amorphous In-Ga-Zn oxide (In:Ga:Zn = 10:1:1), Ga atom (bonded to 5 O; 3.98 Å from the defect) at an O vacancy (charge 0; the missing O was bonded to 3 In; nearest metals In at 1.3 Å, In at 1.9 Å, In at 2.5 Å, In at 3.6 Å and In at 3.6 Å)
functional: DFT (r2SCAN)
remark: such values missed their lab check; a learned potential made the glass; includes a lasting rearrangement of the glass; the sign means little, as η is near 1
nuclear quadrupole coupling constant C_Q of ⁷¹Ga: -12.8 MHz
electric-field-gradient (EFG) asymmetry η: 0.90

thermal ALD of NiAl on Al/Ni-terminated NiAl(110) from Ni(EtCp)2, then Al(N(CH3)2)3, then H2, doses: 10 Pa for 2 s then 100 Pa for 10 s then 100 Pa for 10 s, with 5 s purges
functional: a mean-field microkinetic model on optB88-vdW//rev-vdW-DF2 (worse than guessing on published processes)
remark: this model missed its lab check; growth from the precursor alone may be false; the model has no sink for the precursor's carbon, so any that stays limits growth; no growth of NiAl, with solid AlN favoured; that may be false, as this functional puts deposition too far uphill
net GPC (Al, 100 °C): 0.00 atoms/nm²
net GPC (Ni, 100 °C): 0.00 atoms/nm²